Calculated properties

With SOGGA11, we obtain for CuGeSiP3 (space group Cc) (remark: doubtful: it includes the strain energy of another functional's geometry) a relative energy vs. the Cm ordering with 71% heteroatomic pairs of -4.326 meV per atom.